Calculated properties

[HSE06] GaBiO2S (space group P4mm), Te_S center, substitution level 1/6 (remark: doubtful: it includes the strain energy of another functional's geometry): ΔE_sub = 1.57 eV
[HSE06] Cd3SSe2 (space group P3m1), Ga_Cd center (site 3 of 6), substitution level 1/18 (remark: doubtful: it includes the strain energy of another functional's geometry): ΔE_sub = 1.00 eV
[r²SCAN+rVV10] WTaTi (space group P3m1), Hf_Ta center, substitution level 1/9 (remark: doubtful: it includes the strain energy of another functional's geometry): ΔE_sub = 0.50 eV
[PBEsol] Al3Ga4Sb7 (space group R3), Cd_Ga center (site 2 of 2), substitution level 1/8: ΔE_sub = 0.71 eV
[HSE06] β-MoB2 (space group R-3m), Ga substituting for Mo, 1 in 8: ΔE_sub = 3.33 eV
[LDA] SrRu2Ge2 (space group I4/mmm), Al substituting for Ge, 1 in 10 (remark: doubtful: it includes the strain energy of another functional's geometry): ΔE_sub = 0.68 eV
[PBEsol] anti-ThCr2Si2-type BiLa2O2, Ag_Bi center, substitution level 1/5: ΔE_sub = 1.38 eV
[r2SCAN] In3SbS6 (space group P2_1/m), Hf_Sb center, substitution level 1/4: ΔE_sub = -3.19 eV
[r2SCAN] MgVO3 (space group Cmcm), S substituting for O (2-fold site), 1 in 24: ΔE_sub = 3.45 eV
[r2SCAN] AlB2-type ScB2 (space group P6/mmm), Ru substituting for Sc, 1 in 8: ΔE_sub = 1.24 eV
[WC] bixbyite In2O3 (space group Ia-3), Pt_In center (site 1 of 2), substitution level 1/16 (remark: doubtful: it includes the strain energy of another functional's geometry): ΔE_sub = 3.39 eV
[r2SCAN] Au2KPSe4 (space group I222), Si_P center, substitution level 1/4: ΔE_sub = -0.78 eV
[MACE-MPA-0 (machine-learned potential)] M-type LuTaO4 (space group C2/c), Ir substituting for Lu, 1 in 4: ΔE_sub = 10.42 eV
[HSE06] Al3AgTi2 (space group R-3m), Hg_Al center, substitution level 1/12: ΔE_sub = 0.92 eV
[optB86b-vdW] Mo2NbTa2S10 (space group P1), I_S center (site 5 of 10), substitution level 1/20 (remark: doubtful: it includes the strain energy of another functional's geometry): ΔE_sub = 0.37 eV
[MACE-MPA-0 (machine-learned potential)] A15 BiNb3, Cd_Bi center, substitution level 1/8: ΔE_sub = 0.69 eV
[r²SCAN+D3(BJ)-ATM] Al2In2AsSb3 (space group Cm), Ge_As center (next to 3 Al and 1 In), substitution level 1/6 (remark: doubtful: it includes the strain energy of another functional's geometry): ΔE_sub = 1.03 eV
[LDA] tistarite (Ti2O3), Al_Ti center, substitution level 1/16 (remark: doubtful: it includes the strain energy of another functional's geometry): ΔE_sub = 0.32 eV
[PBEsol] gamma-MoC, Rh_Mo center, substitution level 1/18: ΔE_sub = 1.82 eV
[LDA] SnIn2Te (space group I-42d), Cd_In center, substitution level 1/16 (remark: doubtful: it includes the strain energy of another functional's geometry): ΔE_sub = 0.45 eV
[PET-OMAD-S (machine-learned potential)] Al4Ni3Pt (space group I4/mmm), In_Al center, substitution level 1/16: ΔE_sub = 1.41 eV
[BEEF-vdW] AuCuO2 (space group P6_3/mmc), S_O center, substitution level 1/16 (remark: doubtful: it includes the strain energy of another functional's geometry): ΔE_sub = 1.38 eV
[BEEF-vdW] Heusler AlRh2Mn, Cr_Mn center, substitution level 1/8 (remark: doubtful: it includes the strain energy of another functional's geometry): ΔE_sub = 0.48 eV
[PBEsol] rhombohedral FeBiO3, Zr_Fe center, substitution level 1/8: ΔE_sub = -5.12 eV